DFT results

## Co in Fm-3m, C-O interstitial pair, supercell of 108 sites, pair distance 3.70 Å, 1 shared host neighbour, C with 6 and O with 6 neighbouring Co
r2SCAN results
C magnetic moment: 0.13 μB
O magnetic moment: 0.18 μB

## amorphous mixed oxide of indium, gallium and zinc in the atomic proportions 4:1:1, In atom (neighbours O at 2.07, 2.11, 2.13, 2.17, 2.19 and 2.47 Å; nearest metal In at 3.23 Å; 5.08 Å from the defect) at an O vacancy with one H 2.0 Å away (charge 0; as H on metal; the missing O was bonded to 3 In and 1 Zn; the metals nearest to the vacant site are In at 1.9 Å, Ga at 1.9 Å, In at 2.5 Å, In at 3.0 Å and Zn at 3.0 Å)
HSE06 on r2SCAN geometries results
remark: not checked against measurements; a learned potential made the glass; the structure isn't a minimum in HSE06; it may ionize in a larger cell; this method's Ga and In couplings were 30 to 70% too small in two measured radicals; the isotropic part lacks core polarization; this form is never the stable one in HSE06
¹¹⁵In isotropic hyperfine coupling constant: 32.0 MHz
principal ¹¹⁵In hyperfine coupling constant of least magnitude: 31.3 MHz
¹¹⁵In hyperfine coupling tensor principal component (intermediate in magnitude): 31.6 MHz
¹¹⁵In A-tensor principal value (largest by absolute value): 33.0 MHz

## layer of (001)-oriented m-HfO2 with an amorphous SiO2 underlayer, O atom (bonded to 4 Hf at 2.08 to 2.29 Å; 2.5 Å from the defect's centre; 2.5 Å into the monoclinic HfO2 from the interface) at an O vacancy (charge 0; 3.4 Å into the monoclinic HfO2 from the interface) in a stack
PBEsol ΔSCF on HSE06 geometries results
remark: atoms' shifts narrowly missed their lab check; one small model of the interface
O 1s XPS chemical shift from the mean line inside the monoclinic HfO2 layer of the defect-free stack: 0.55 eV
initial-state part of the O 1s XPS chemical shift, measured from the mean line position within the monoclinic HfO2 with the defect absent: 0.53 eV
core-hole screening contribution to the O 1s binding energy shift, referenced to the average over interior sites of defect-free m-HfO2: 0.02 eV

## cleavage of the Si–Si bond in the Si cluster model Si(SiH3)(OH)2-SiH3 by aqueous OH⁻, 6 extra explicit H2O, [etchant] = 1 M, associative pathway
ωB97M-V/SMD//B3LYP-D4 results
remark: this method missed its lab check
gas-phase ΔE_el part of the activation Gibbs energy at 25 °C: 96.7 kJ mol⁻¹
continuum solvation correction ΔΔG_solv to the free-energy barrier at 25 °C: -36.5 kJ mol⁻¹
ZPE part of the Gibbs barrier (25 °C): -11.9 kJ mol⁻¹
finite-temperature enthalpy correction to the Gibbs free energy barrier (without ZPVE) at 25 °C: -2.4 kJ mol⁻¹
contribution of the entropy of activation to ΔG‡ at 25 °C (−TΔS‡): 7.4 kJ mol⁻¹

## adsorbed SiH2Cl2 on the silicon-terminated (111) surface of NiSi2 already bearing 1.7 PF3 per square nanometer, 1.15 nm² surface supercell
rev-vdW-DF2 results
remark: an adsorbed state may be short-lived
Bader charge on the adsorbate (net): -0.04 e
adsorption-induced work function shift Δφ: -0.07 eV
highest harmonic vibrational frequency of the adsorbate: 2219 1/cm

## model structure 3 for the SiO2-on-Si(001) system, Si atom (bonded to 1 H at 1.49 Å and 3 Si at 2.27 to 2.36 Å; bonded to the added H; 2.0 Å into the Si from the interface) at a Si vacancy with added H (charge +1; 3.1 Å into the Si from the interface) in a stack
r2SCAN ΔSCF on HSE06 geometries results
remark: atoms' shifts narrowly missed their lab check; one small model of the interface; atoms move off their sites; the frozen core made Si's shifts 12% too large in test molecules
Si 2p core-level shift relative to the same atom in the defect-free structure: 0.23 eV

## Ga dangling bond (backed by three N) with added NH2 near the interface of HfO2 on GaN(0001), depth 0.7 Å in the GaN, Ga-polar (0001) face against HfO2, interface 1
HISS results
remark: one site in one model; the site was built around H, so may be tight; a lower structure may be missing; the passivant also bonds to other atoms; its depth differs with its charge; not checked against measurements
E_bind (>0 = bound) relative to free NH2•, charge 0 before and after: 4.39 eV
binding energy relative to the gas-phase NH2 radical (positive when bound), Fermi energy at the VBM of GaN: 3.32 eV
energy to remove the bound NH2 as a free radical, with E_F at mid-gap of GaN: 3.07 eV
E_b(NH2) relative to the isolated NH2 radical, E_b > 0 if bound, E_F = E_C of GaN: 4.18 eV

## amorphous In-Ga mixed oxide with a molar In-to-Ga ratio of 2:1, 16 O atoms (those within 4 Å of the defect) at an O vacancy holding one H (charge +1; as H on metal; the missing O was bonded to 4 In; nearest metals In at 2.1 Å, In at 2.1 Å, In at 2.4 Å, In at 2.5 Å and Ga at 3.4 Å)
r2SCAN results
remark: not checked against measurements; a learned potential made the glass; without the cell's charged background, about 0.2 eV higher per unit of positive charge
average defect-induced change in the initial-state O 1s binding energy of the same atoms: 0.16 eV

## V_O near the SiO2/polar-face 4H-SiC interface (model 3), d = 0.8 Å into a-SiO2 from interface 1, 4H-SiC(0001) Si face / a-SiO2, 2 Si nearest neighbors
HISS results
remark: one site in one model; the same calculation in HSE06 missed its lab check
trap energy E_T − E_V for the +2/0 transition, with E_V of 4H-SiC: 0.03 eV

## β-Ga2O3 in C2/m, Li on Ga's site next to interstitial H, on the Ga site with 4 O neighbours at a mean 1.84 Å, net spin 1 μB at charge 0 and 0 μB at charge -1
HISS results
remark: such values missed their lab check
relaxation energy in charge state 0, from the equilibrium geometry of charge state -1: 1.37 eV
Huang–Rhys factor S for relaxation in charge state 0 from the geometry of charge state -1: 32
accepting-mode phonon energy ħΩ for charge state 0, along the 0/-1 configuration coordinate: 38 meV
relaxation energy in charge state -1, from the equilibrium geometry of charge state 0: 1.51 eV
Huang–Rhys factor S for relaxation in charge state -1 from the geometry of charge state 0: 31
accepting-mode phonon energy ħΩ for charge state -1, along the 0/-1 configuration coordinate: 44 meV

## polar Pca2₁ phase of HfO2 with 3.12 cat.% Y and H on 1.56% of anion sites, zero pressure, single Hf31YO63H SQS realization, uniform (no nucleation or domain walls) switching via Pbcm with through-plane O displacement past the cations
LDA results
remark: the same calculation in r2SCAN+rVV10 missed its lab check; real films switch at far lower fields
homogeneous-switching coercive field from the path's steepest slope, forward: 17.9 MV/cm
backward intrinsic coercive field (maximum-slope estimate from the switching path): 17.9 MV/cm

## perovskite SrZrO3 with 1 Al and 1 Nb both substituting for Zr per 8 formula units, space group P-1, lowest-energy configuration sampled, fully relaxed at zero pressure
DD-PBE0 on r2SCAN+rVV10 geometries results
remark: not checked against measurements
calculated bandgap: 4.76 eV

## t-phase Hf0.25Zr0.75O2 (P42/nmc) with 6.25% Mg (cation-site basis) and 3.12% compensating O vacancies (O-site basis), zero stress, one Zr23Hf7Mg2O62 special quasirandom structure (SQS)
r2SCAN+rVV10 results
remark: not checked against measurements
tr(ε_∞)/3: 4.87

## a-Si3N4 with 4.3 NH2/nm² and 4.3 NH/nm², C atom (in a molecule with no bond to the surface; bonded to 2 H and 2 C; 1.5 Å above the adsorbate-free surface's top heavy atom) of intact adsorbed Ru(EtCp)2, surface coverage 0.86 nm⁻²
PBEsol ΔSCF on r2SCAN+rVV10 geometries results
remark: its lab check passed, but had no case like this; one small patch, and a learned potential made the glass; the surface is metastable, as it has a lower form
C 1s binding energy (referenced to the vacuum level of the adsorbate-free surface, calibrated to one measured line): 288.98 eV

## amorphous InGaZnO4 slab bearing 6.9 OH per square nanometer of surface, band of the wag of SiH2 bonded to two O (mixed with the antisymmetric Si-O stretch of O bonded to Ga and Si; one mode per cell) at the reacting site after the step O-H* + O-SiH2(NHtBu)* → (O)2SiH2* + tBuNH2 (earlier: SiH2(NHtBu)2 binds at O-H and loses NHtBu as tBuNH2), 1.2 nm² supercell
PBEsol results
remark: not checked against measurements; one small patch, and a learned potential made the glass; the product may have lower forms
infrared intensity I_⊥ (per cell, field perpendicular to the surface plane): 0.0 km/mol

## P21/c monoclinic phase of Hf0.5Zr0.5O2 with Sc dopants on 9.38% of cation sites and P co-dopants on 9.38%, zero stress, one Hf13Zr13Sc3P3O64 special quasirandom structure (SQS)
r2SCAN+rVV10 results
Z*(Sc), mean: 3.90 e
Z*(Hf), mean: 5.14 e
Z*(Zr), mean: 5.22 e
Z*(P), mean: 4.08 e
Z*(O), mean: -2.48 e

## Ge(100)-(2×1) with one OH and one H on each dimer, all OH on the same side of the dimer row, after replacing 3.1 OH per nm² by F, reaction OH(surface) + 1/2 F2(g) → F(surface) + 1/2 O2(g) + 1/2 H2(g), surface unit cell of 1.28 nm²
rev-vdW-DF2//r2SCAN+rVV10 results
remark: r2SCAN+rVV10 missed its lab check on metals
average reaction energy from zero to this coverage: -0.56 eV

## AlNTi2 in P63/mmc, fluorine interstitial migration, rate-limiting saddle for three-dimensional diffusion, F bonded to 1 Al and 3 Ti, with host N atoms pushed off their ideal sites
r2SCAN results
partial charge on fluorine from Bader analysis: -0.96 e
QTAIM atomic basin volume of F: 9.8 Å3

## rutile (O2Ti), defect pair of hydrogen at an interstitial site and hydrogen at an interstitial site, charge 0, spin 1, about C1 symmetry, nucleus: Ti with 6 O at 1.99 to 2.04 Å, 7.49 Å from the atom with the most spin
DD-PBE0 on HSE06 geometries results
∫(ρ↑ − ρ↓) dV over the atom's Voronoi cell: 0.583 electrons

## hydroxylated α-cristobalite SiO2(101) (single silanols, 4.9 OH/nm²), reaction Si-O-H* + SiH(NMe2)3 → Si-O-SiH(NMe2)2* + HNMe2 (next cycle's ligand exchange; following O-H* + SiCl4 → O-SiCl3* + HCl and then O-SiCl3* + H2O → O-SiCl2(OH)* + HCl and then O-SiCl2(OH)* + H2O → O-SiCl(OH)2* + HCl and then O-SiCl(OH)2* + H2O → O-Si(OH)3* + HCl; the grafted Si is bonded to one O of the surface), 1.63 nm² surface cell
r2SCAN+rVV10 results
difference in surface-normal dipole per cell, reacted surface without any gaseous product minus the step's starting surface (positive towards the vacuum): -0.07 e Å

## Si(100)-(2×1):F with one F on each dimer atom, etch step Br(g) → Br (on its neighbour Si), with the surface's Si-Si parted (the first reaction of Br• near the Si-Si dimer bond of (*Si)2(*SiF)SiF), surface unit cell of 1.18 nm²
r2SCAN+rVV10 results
remark: its electronic state is in doubt; other bonds change too; the etchant has already bound at the start; the saddle may be that of another motion
interatomic Si-Br distance in the activated complex (bond made by the reaction): 2.67 Å
ν_imag of the transition state (lower bound): 126 1/cm

## aqueous conversion of [Sr(NH2OH)(OH)(H2O)6]⁺ (dodecahedral, singlet, ligand bound by 1 amine N, protonated at O on N) to [Sr(NH2O)(H2O)7]⁺ (dodecahedral, singlet, ligand bound by 1 O on N), balanced by liquid water; ligand, in any protonation state: hydroxylamine
ωB97M-V/SMD//B3LYP-D4 with no outer waters results
remark: not checked against measurements
ΔG° at 25 °C: 14.6 kJ mol⁻¹

## Mo in Im-3m, free-standing (111) nanofilm (thickness 0.46 nm), 5-monolayer film, J ∥ [1-21], 300 K
RPBE on rescaled r2SCAN geometries results
remark: not checked against measurements; very sensitive to the Fermi level
ballistic conductance per unit width at E − E_F = +0.1 eV: 1.05 G₀/nm

## octafluorocyclobutane adsorbed on hydroxylated rutile SnO2(110), with 4.7 terminal OH and 4.7 bridging OH per nm², molecular adsorbate, areal density 0.78 nm⁻²
rev-vdW-DF2//r2SCAN+rVV10 results
remark: not checked against measurements; depends on the slab's thickness
electronic adsorption energy ΔE_ads, exothermic negative: -0.32 eV

## the reaction SiCl4* → SiCl3* + Cl* on Ni-terminated δ-Ni2Si(100) (axes b < a < c) precovered with 3.8 SiCl per nm², 1.05 nm² cell
harmonic transition-state theory on RPBE//rev-vdW-DF2 results
remark: the saddle is mainly another motion than the bond's breaking; the reactant is unbound in this method, so this means little
log10(k_f/s⁻¹) at 200 °C: 5.1
log10(k_f/s⁻¹) at 300 °C: 6.3
log10(k_f/s⁻¹) at 400 °C: 7.1

## amorphous mixed oxide of indium, gallium and zinc in the atomic proportions 3:1:1, O atom (bonded to 1 In, 1 Ga and 2 Zn at 1.90 to 2.20 Å), pristine structure from quench run 5
r2SCAN results
remark: such values missed their lab check; a learned potential made the glass
NQCC C_Q for ¹⁷O: -1.46 MHz
EFG asymmetry parameter η: 0.88

## Al in Fm-3m, nickel diffusion via vacancies, Al-site substitutional–vacancy pair, vacancy also on the Al site
PBEsol on r2SCAN geometries results
remark: not checked against measurements
migration barrier in all three dimensions: 0.88 eV
highest transition-state energy among the impurity hops, referenced to the ground-state impurity–vacancy complex: 0.88 eV
E_b(solute–vacancy), with E_b > 0 for attraction: -0.05 eV

## 4H-CSi, defect pair of a magnesium dopant on a silicon site and a beryllium dopant on a silicon site, 4H polytype, charge 0, spin 1, on the hexagonal site of Si and the hexagonal site of Si, about C1 symmetry, nucleus: C with 4 Si at 1.88 to 1.90 Å, 2.91 Å from the atom with the most spin
HSE06 results
remark: may be spin-contaminated
isotropic ¹³C hyperfine coupling constant: 5.65 MHz
¹³C anisotropic hyperfine parameter b (A∥ = a + 2b): 4.95 MHz
∫(ρ↑ − ρ↓) dV over the atom's Voronoi cell: 0.084 electrons
local s-channel spin population (PAW-sphere projection): 0.003 electrons
spin-up minus spin-down p occupation in the atom's PAW sphere: 0.052 electrons

## fluorinated monoclinic HfO2(-111), with 18.3 F per nm², surface Hf atom (bonded to 7 O and F; 5.5 Å below the adsorbate-free surface's top heavy atom) beside intact adsorbed InMe3, coverage 0.76 per nm²
r2SCAN on r2SCAN+rVV10 geometries results
remark: the surface is metastable, as it has a lower form; partly dissociated, with a bond stretched by over 18%; at best metastable, as a reacted form is lower; a bond of the surface opens
Hf Bader charge (ground state): 2.67 e
net Bader charge of the core-ionized hafnium atom, core-hole charge included: 2.82 e

## SiH3 adsorbed on the (211) surface of rhodium precovered with 1.7 hfac per nm², 1.78 nm² cell, hfac: hexafluoroacetylacetonate
rev-vdW-DF2 results
remark: this method missed its lab check on clean surfaces; an adsorbed state may be short-lived; a bond is so stretched that an adsorbate may be little more than its pieces; the layer has a lower arrangement that the search missed; the search may have missed a lower arrangement of the layer; the clean surface's cell may differ in width
change in adsorption energy relative to the clean surface (positive = weaker binding): 0.05 eV

## Si_Sn point defect in unsupported puckered 2D SnSe
dielectric-dependent range-separated hybrid r2SCAN results
remark: one charge is never the lowest in HSE06 (negative U); such values missed their lab check
E(0/+) - E_VBM: 0.46 eV
E_CBM - E(0/+): 1.73 eV
(+1/0) charge transition level relative to the vacuum level: -4.62 eV

## CuInP2S6-type monolayer of AgBiP2S6, P up, relaxed from a polar starting geometry
r2SCAN+rVV10 results
remark: this method missed its lab check; it has no polar well
out-of-plane displacement of the mobile cation from the layer midplane, positive upward: 0.128 Å